{"compound": "Ir3Cu2", "space_group": "R-3m", "method": "HSE06", "average DOS within approximately ±0.2 eV of the Fermi level [states/eV per atom]": 0.661}
{"compound": "MgYAl₄", "system": "(100) thin film, t_film ≈ 9 Å, surface ∥ parent {11-20}_hex", "method": "HSEsol", "average DOS within approximately ±0.2 eV of the Fermi level [states/eV per atom]": 0.383}
{"compound": "Mg₇Sn", "space_group": "I4/mmm", "system": "(100) facet, thickness t = 4.5 Å", "method": "optB88-vdW", "remark": "doubtful", "average DOS within approximately ±0.2 eV of the Fermi level [states/eV per atom]": 0.726}
{"compound": "Ba₈Sr₆Ir", "space_group": "R-3", "system": "(0001) facet, thickness t = 14.1 Å", "method": "r2SCAN+D3(BJ)-ATM", "average DOS within approximately ±0.2 eV of the Fermi level [states/eV per atom]": 1.203}
{"compound": "LaC₈", "space_group": "P6/mmm", "system": "(10-11) facet, thickness t = 9.5 Å", "method": "HISS+SOC", "average DOS within approximately ±0.2 eV of the Fermi level [states/eV per atom]": 0.187}
{"compound": "Sc₂PAs", "space_group": "P6₃/mmc", "system": "(11-20) facet, thickness t = 5.6 Å", "method": "PBEsol", "average DOS within approximately ±0.2 eV of the Fermi level [states/eV per atom]": 0.418}
{"compound": "Y₃Ru₂Au", "space_group": "P4/mmm", "system": "(110) facet, thickness t = 7.2 Å", "method": "PBEsol", "average DOS within approximately ±0.2 eV of the Fermi level [states/eV per atom]": 1.071}
{"compound": "IrRhZnAl", "space_group": "F-43m", "system": "(110) facet, thickness t = 8.4 Å", "method": "OFR2", "remark": "doubtful", "average DOS within approximately ±0.2 eV of the Fermi level [states/eV per atom]": 0.532}
{"compound": "Co2PtPd", "space_group": "P4/nmm", "system": "(100) surface, 5.3 Å film", "method": "GAM", "average DOS within approximately ±0.2 eV of the Fermi level [states/eV per atom]": 1.089, "spin polarization near EF [%]": -72.34, "maximum site-projected spin moment [Bohr magnetons]": 2.100}
{"compound": "Ba2Au2Sn", "space_group": "Immm", "system": "(010) surface, 9.6 Å film", "method": "PBEsol", "remark": "doubtful", "average DOS within approximately ±0.2 eV of the Fermi level [states/eV per atom]": 0.400}
{"compound": "TaNb₂O₆", "space_group": "P4₂/mnm", "system": "(001) facet, thickness t = 17.5 Å", "method": "PBEsol", "average DOS within approximately ±0.2 eV of the Fermi level [states/eV per atom]": 0.351}
{"compound": "FeCoNi₃", "space_group": "Cmcm", "system": "(001) facet, thickness t = 13.9 Å", "method": "LDA", "average DOS within approximately ±0.2 eV of the Fermi level [states/eV per atom]": 1.042, "spin polarization near EF [%]": -64.93, "maximum site-projected spin moment [Bohr magnetons]": 3.024}